Computed values

With DFT (PBEsol), we obtain for KDyO2 (R-3m) a spin polarisation near the Fermi level of -100 % and a largest spin moment on one atom of 4.810 μB.

With r2SCAN meta-GGA, we obtain for a freestanding sheet of Mn2Ga2Se5 (bilayer, 0° twist, Se atop Se) (remark: doubtful) a spin polarisation near the Fermi level of 76.02 %.

With rMS-RPBEl, we obtain for Mn2Fe4SnSi (P4/mmm) (1/1 SL) (remark: doubtful: the average over energy may be far from the value at the Fermi level itself, and can even change the other way) a spin polarisation near the Fermi level of 87.84 %.

Calculations on CrRh3Zn2 (P4/mmm) with DFT (PBEsol) yield a spin polarisation near the Fermi level of 46.49 % and a largest spin moment on one atom of 2.009 μB.

With DFT (PBEsol), we obtain for MnCo2 (Fmmm) a spin polarisation near the Fermi level of -14.01 % and a largest spin moment on one atom of 1.786 μB.

With DFT (PBEsol), we obtain for Rh3Co (Pm-3m) a spin polarisation near the Fermi level of -0.04 % and a largest spin moment on one atom of 1.779 μB.

Calculations on MnFeCo (Cmmm) (1 + 1 superlattice) with DFT (PBEsol) yield a spin polarisation near the Fermi level of 14.50 % and a largest spin moment on one atom of 2.399 μB.

Calculations on BaEuZn4Si3Ge (Amm2) (1 + 1 superlattice) with HSE06 hybrid DFT yield a spin polarisation near the Fermi level of 9.84 % and a largest spin moment on one atom of 6.979 μB.

Calculations on CoIrAl2 (P4/mmm) (2/2 SL) with r2SCAN meta-GGA yield a spin polarisation near the Fermi level of 35.41 % and a largest spin moment on one atom of 0.540 μB.

With r2SCAN meta-GGA, we obtain for VWO4 (P21/m) (4/4 SL) a spin polarisation near the Fermi level of 66.45 % and a largest spin moment on one atom of 1.205 μB.